First-principles data

HSE06 gives a Zn vacancy with added H near the interface of amorphous HfO2 on amorphous InGaZn4O7 (2.2 Å into the amorphous InGaZn4O7 from interface 1) (remark: one site in one model; a metastable level; the passivant doesn't stay bonded at the defect; the defect moves or rebonds away from this site; includes a wider rearrangement of the stack; this method missed its lab check) a transition level above valence band of amorphous InGaZn4O7 (+2/+1) of 1.43 eV.

TASK gives an O vacancy with added 2 H near the interface of amorphous Al2O3 on amorphous InGaZn4O7 (6.4 Å into the amorphous InGaZn4O7 from interface 1) (remark: one site in one model; the glass itself may hold the carrier; the passivant doesn't stay bonded at the defect; a nearby site is lower; a lower state of another sort isn't counted; includes a wider rearrangement of the stack; the same calculation in HSE06 missed its lab check) a transition level above valence band of amorphous InGaZn4O7 (+2/0) of 1.95 eV.